Computed values

[r²SCAN] SrLa2ZnO5 in I4/mcm: density = 6.36 g/cc, energy relative to competing phases = 36 meV per atom, crystal binding energy relative to isolated atoms = 5.86 eV per atom
[r²SCAN] Ge3 La2 Mg3 in Pbam, orthorhombic: density = 4.81 g/cc, energy relative to competing phases = 61 meV per atom, crystal binding energy relative to isolated atoms = 3.72 eV per atom, DOS(EF) = 0.07 per eV per atom
[r²SCAN+rVV10] PtHf2S5 in Cmcm: density = 6.80 g/cc, energy relative to competing phases = 229 meV per atom, crystal binding energy relative to isolated atoms = 5.61 eV per atom, DOS(EF) = 0.35 per eV per atom
[r²SCAN] B2 Ta1 Zr1 in Pmc2₁, orthorhombic, ISPIN = 1: density = 9.86 g/cc, crystal binding energy relative to isolated atoms = 7.31 eV per atom, DOS(EF) = 0.271 per eV per atom
[r²SCAN] Al1 Ba2 N3 Ni1 in Cmcm, orthorhombic: density = 5.20 g/cc, energy relative to competing phases = 138 meV per atom, crystal binding energy relative to isolated atoms = 4.59 eV per atom
[r²SCAN+rVV10] Bi1 Nb1 O4 in C2/c, monoclinic: density = 7.77 g/cc, crystal binding energy relative to isolated atoms = 5.80 eV per atom [experiment: Bi1 Nb1 O4 (phase not stated): density 7.297 g/cm³ (from XRD lattice parameters)]
[r²SCAN] Al1 Ga1 Ni2 S5 in P6₃mc, hexagonal: density = 3.72 g/cc, energy relative to competing phases = 1 meV per atom, crystal binding energy relative to isolated atoms = 4.19 eV per atom
[r²SCAN+U] Cu1 F2 Fe1 O4 Ta1 in Pna2₁, orthorhombic: density = 6.61 g/cc, energy relative to competing phases = 55 meV per atom
[r²SCAN] Ni1 Pt1 Y1 in P6₃/mmc, hexagonal: density = 10.04 g/cc, energy relative to competing phases = 90 meV per atom, crystal binding energy relative to isolated atoms = 5.64 eV per atom, DOS(EF) = 0.35 per eV per atom
[r²SCAN] BaO in P-43m: density = 4.26 g/cc, energy relative to competing phases = 250 meV per atom, crystal binding energy relative to isolated atoms = 4.95 eV per atom [experiment: BaO (Fm-3m): cohesive energy 983 kJ/mol (298 K, standard enthalpy of atomisation); BaO (rock salt, Fm-3m): density 5.992 g/cm³ (298 K, X-ray density)]
[r²SCAN+rVV10] Co1 Cu1 Mg1 Ni1 Se4 in P2₁/m, monoclinic: density = 6.13 g/cc, energy relative to competing phases = 146 meV per atom, crystal binding energy relative to isolated atoms = 3.81 eV per atom, DOS(EF) = 0.25 per eV per atom
[r²SCAN] Ag2 Hf1 O5 Rh1 in P2₁, monoclinic: density = 8.29 g/cc, energy relative to competing phases = 111 meV per atom, crystal binding energy relative to isolated atoms = 5.05 eV per atom, DOS(EF) = 0.08 per eV per atom
[r²SCAN] LuZrO3F in P21: density = 7.46 g/cc, energy relative to competing phases = 35 meV per atom, crystal binding energy relative to isolated atoms = 7.15 eV per atom
[r²SCAN] Ca2GaSnN3 in Cm: density = 4.96 g/cc, energy relative to competing phases = 57 meV per atom, crystal binding energy relative to isolated atoms = 4.24 eV per atom
[r²SCAN] B1 N3 Zn3 in P3, trigonal: density = 4.88 g/cc, energy relative to competing phases = 83 meV per atom, crystal binding energy relative to isolated atoms = 3.90 eV per atom
[r²SCAN] Al2 Co1 in Cmmm, orthorhombic, ISPIN = 1: density = 4.88 g/cc, crystal binding energy relative to isolated atoms = 4.19 eV per atom, DOS(EF) = 0.393 per eV per atom
[r²SCAN+U] Cu4 Fe1 In8 Mn3 O20 in Pmm2, orthorhombic: density = 6.25 g/cc, energy relative to competing phases = 19 meV per atom
[r²SCAN] Au2 O5 Pt2 Zr1 in R3m, rhombohedral: density = 11.26 g/cc, energy relative to competing phases = 285 meV per atom, crystal binding energy relative to isolated atoms = 4.94 eV per atom, DOS(EF) = 0.31 per eV per atom
[r²SCAN] Cd1 Ru3 W3 in Pm, monoclinic: density = 14.63 g/cc, energy relative to competing phases = 88 meV per atom, crystal binding energy relative to isolated atoms = 6.21 eV per atom, DOS(EF) = 0.58 per eV per atom
[r²SCAN] Al1 N4 Ta1 Ti1 in Imma, orthorhombic: density = 6.77 g/cc, energy relative to competing phases = 85 meV per atom, crystal binding energy relative to isolated atoms = 6.49 eV per atom
[r²SCAN] Ba1 Mo1 O6 Sn1 in P1̄, triclinic: density = 5.45 g/cc, energy relative to competing phases = 66 meV per atom, crystal binding energy relative to isolated atoms = 5.51 eV per atom
[r²SCAN+U] Al1 In1 Ni2 O5 in Pmma, orthorhombic: density = 5.88 g/cc, energy relative to competing phases = 44 meV per atom
[r²SCAN] BaSrAu2As2 in Pnnm: density = 8.11 g/cc, energy relative to competing phases = 10 meV per atom, crystal binding energy relative to isolated atoms = 3.80 eV per atom, DOS(EF) = 0.03 per eV per atom
[r²SCAN] Ag1 Au1 O2 Pt1 in P3̄m1, trigonal: density = 12.18 g/cc, energy relative to competing phases = 76 meV per atom, crystal binding energy relative to isolated atoms = 3.87 eV per atom, DOS(EF) = 0.13 per eV per atom